Computed values

crystal & case & theory & remark & NQCC C_Q for ²H [MHz] & asymmetry parameter η of the electric field gradient tensor \\
\hline
low-density a-InGaZnO$_{4}$ model with ρ = 5.53 g·cm⁻³ & H atom (of a hydroxyl; nearest O at 0.999 and 1.74 Å; its O has Ga at 1.94 Å (which has 5 O), In at 2.22 Å (6 O), In at 2.53 Å (6 O)) at interstitial H (charge -1; as a hydroxyl; nearest metals In at 2.5 Å, Ga at 2.6 Å, In at 2.8 Å, In at 2.8 Å and Zn at 2.9 Å) & r2SCAN meta-GGA & such values missed their lab check, which had only other elements; a learned potential made the glass; it may ionize in a larger cell; metals trap two of the electrons, and in HSE06 such forms are almost never as stable as charge +1 & 0.202 & 0.05 \\